First-principles data

Crystal & Symmetry & System & Theory & Remark & Result \\
\hline
rhombohedral Zr$_{4}$KSe$_{8}$ & R$\bar{3}$m & - & DFT-r2SCAN & - & atomic volume 31.5 Å^3/atom \\
orthorhombic CaLiAs & Pnma & - & derived from AMSET without the carriers' screening of phonons (r2SCAN's bands fitted to HSE06's, with spin-orbit coupling), and from the phonons' Boltzmann equation (r2SCAN) & - & peak p-type ZT at 900 K with the lattice thermal conductivity scaled from 300 K 0.29 \\
monoclinic MoCa$_{3}$O$_{6}$ & P2$_{1}$/c & - & r2SCANh, of the electrons alone, at long wavelengths & - & birefringence 0.042; refractive index 2.039 \\
cubic GaIn$_{3}$O$_{6}$ & Ia$\bar{3}$ & temperature: 300, mass of: Ga, mass: 50.9 & Boltzmann equation in PET-MAD, on a structure that the potential relaxed and DFT didn't, with Ga's mass set to 50.9 & - & average κ$_{L}$ at 300 K (MLIP, BTE, one element's mass modified) 7.63 W/m·K; lattice thermal conductivity along the most conductive direction at 300 K from the Boltzmann transport equation (machine-learned potential, atomic mass of one element changed) 7.63 W/m·K; lowest directional κ$_{L}$ at 300 K from the phonon Boltzmann transport equation using a machine-learning interatomic potential, with one element's mass modified 7.63 W/m·K; lattice thermal conductivity anisotropy ratio κ$_{max}$/κ$_{min}$ at 300 K (BTE, machine-learned potential, one element's mass changed) 1.00; average κ$_{L}$ at 300 K without isotope scattering (MLIP, BTE, one element's mass altered) 7.63 W/m·K; MLIP-BTE average phonon linewidth normalized by frequency at 300 K with mass substitution on one element 2.24 % \\
tetragonal ZnAg$_{2}$GeTe$_{4}$ & I$\bar{4}$ & - & DFT-HSE06 & - & double refraction at 248 nm calculated from HSE06 hybrid-functional bands 0.434; HSE06 refractive index at 248 nm 2.63 \\
rhombohedral Mn$_{3}$V$_{3}$Si$_{2}$ & R32 & - & r2SCAN+DMFT at 600 K with a fixed double counting, paramagnetic, with an assumed rate for phonons & with mostly assumed scattering & dc resistivity ρ at T = 600 K (DMFT) 47 uOhm cm; thermopower at 600 K from DMFT -3.3 uV/K \\
orthorhombic Nb$_{3}$TiC$_{4}$ & Cmmm & - & DFT-PBEsol & - & shear modulus 215 GPa; Young's modulus E 524 GPa \\
monoclinic NbTa$_{2}$Se$_{2}$S$_{4}$ & Cm & - & r2SCAN+rVV10 & - & calculated density 6.60 g cm⁻³; energy relative to competing phases 12 meV atom⁻¹; cohesive energy per atom 5.67 eV/atom; D(E$_{F}$) 0.22 per eV per atom \\
trigonal MgSr$_{2}$Li$_{6}$ & P$\bar{3}$m1 & - & DFT-r2SCAN & - & net magnetization 0.00 μ_B/atom \\
La2ZnNiO6 & R-3 & - & DFT-HSE06 & - & computed min. direct gap 2.66 eV \\
Ba3CaGe3 & Cmcm & - & DFT-r2SCAN & - & net magnetization 0.00 μ_B/atom \\
orthorhombic Bi$_{2}$CaSe$_{4}$ & Pnma & - & G0W0 with spin-orbit coupling & - & computed band gap 1.20 eV \\